DFT results

We ran DFT-r2SCAN on Mn$_{3}$NiSn$_{8}$ [P422] (remark: not the ground state) and found that its E$_{f}$ is 0.02 eV atom⁻¹.

When ordered CuSe$_{0.5}$Te$_{0.5}$ [I$\bar{4}$2d] is calculated with DFT-PBEsol, the E$_{f}$ is -0.05 eV atom⁻¹.

When MgZn2N2 [P-3m1] is calculated with DFT-PBEsol, the E$_{f}$ is -0.26 eV atom⁻¹.

We ran DFT-r2SCAN on RuNi3Cu2 [P3m1] (remark: doubtful) and found that its E$_{f}$ is 0.12 eV atom⁻¹.

We ran DFT (LDA) on Ga$_{6}$PAs$_{5}$ [C2] (remark: doubtful: it includes the strain energy of another functional's geometry) and found that its E$_{f}$ is -0.34 eV atom⁻¹.

When Zr$_{2}$GaC [R3m] is calculated with vdW-DF3-opt1 (remark: doubtful: it includes the strain energy of another functional's geometry), the E$_{f}$ is -0.79 eV atom⁻¹.

When HfPt$_{2}$ [I4/mmm] is calculated with DFT-HSE06 (remark: doubtful: it includes the strain energy of another functional's geometry), the E$_{f}$ is -1.20 eV atom⁻¹.

We ran DFT-PBEsol on MgAg$_{2}$SnSe$_{4}$ [I$\bar{4}$2m] and found that its E$_{f}$ is -0.44 eV atom⁻¹.